According to r²SCAN, O replacing C (O$_{\mathrm{C}}$) in Zr$_3$CN (R3c, No. 161) (1 of 6 replaced) has a substitutional energy of -4.13 eV.
At the r²SCAN level, Ta replacing vanadium (Ta$_{\mathrm{V}}$) in C15 HfV$_2$ (Fd$\bar{3}$m, No. 227) (1 of 16 replaced) shows a substitutional energy of -0.27 eV.
According to PET-MAD-S 1.6 (machine-learned potential), Pb substituting for Al (next to 3 Al and 11 Li) in Li5Al4 (C2/m) (1 in 32) has a substitutional energy of -0.12 eV.
According to GGA-PBEsol, In replacing Ga (In$_{\mathrm{Ga}}$) (site 2 of 2) in Ga$_3$AlP$_4$ (Amm2, No. 38) (1 of 12 replaced) (remark: doubtful: it includes the strain energy of another functional's geometry) has a substitutional energy of 0.45 eV.